## rhombohedral MgSnSTe [#160], (11-20)-oriented surface, t$_{film}$ = 6.1 Å
LDA results
electron affinity: 3.69 eV

## Ga3NPAs [Cm], (010) surface, 5.5 Å film
PBEsol results
electron affinity: 4.66 eV

## SnSi3 [R3m], (11-20) surface, 8.1 Å film, hydrogen-capped
rVV10 results
electron affinity: 3.64 eV

## LaNbO4 [I41/a], (001) surface, 5.7 Å film
vdW-DF2 results
electron affinity: 3.07 eV

## hexagonal La$_{2}$O$_{2}$S, (11-20)-oriented surface, t$_{film}$ = 8.1 Å
PBE results
electron affinity: 1.67 eV

## reidite (ZrSiO$_{4}$), (101)-oriented surface, t$_{film}$ = 12.9 Å
r2SCAN+rVV10 results
electron affinity: 2.01 eV

## alpha-quartz BeF$_{2}$ [#152], (0001)-oriented surface, t$_{film}$ = 8.7 Å
PW91 results
electron affinity: 2.49 eV

## SnSiO4 [Pc], (010) surface, 10.7 Å film
r²SCAN results
electron affinity: 5.04 eV

## CdO [P42/mnm], (001) surface, 3.6 Å film
r2SCAN+rVV10 results
electron affinity: 4.66 eV

## rhombohedral InBP$_{2}$ [#160], (11-20)-oriented surface, t$_{film}$ = 3.6 Å
optB86b-vdW results
electron affinity: 4.27 eV

## Ga6Te2SeS3, sheet
PBEsol results
remark: doubtful
electron affinity: 4.35 eV

## monoclinic Al$_{2}$B$_{2}$As$_{3}$Sb [#8], (010)-oriented surface, t$_{film}$ = 3.7 Å
PBEsol+D3(BJ) results
electron affinity: 3.89 eV

## rhombohedral AlInO$_{3}$ [#161], (11-20)-oriented surface, t$_{film}$ = 5.2 Å
r²SCAN results
electron affinity: 4.48 eV

## BiOBr, tin atom occupying a bismuth lattice site in a sheet, 1 in every 8 substituted
PBE results
remark: doubtful
electron affinity: 6.11 eV

## H$_{4}$NBr phase IV, (110)-oriented surface, t$_{film}$ = 8.4 Å
TPSS results
electron affinity: 1.57 eV

## In3Ga2P3As2 [R3m], (11-20) surface, 4.1 Å film
PBEsol results
electron affinity: 3.70 eV